- O7Sn2Sr3 (space group I4/mmm): r2SCAN electronic permittivity 3.72, ionic permittivity 21.6, refractive index 1.93, birefringence 0.010, reflectance below the gap 0.101, electronic polarisability 19.4 Å³ per formula unit
- CdHgS2 (space group Pna21): r²SCAN and r²SCAN+rVV10 electronic permittivity 6.98, ionic permittivity 6.24, refractive index 2.64, birefringence 0.006, reflectance below the gap 0.203, electronic polarisability 16.1 Å³ per formula unit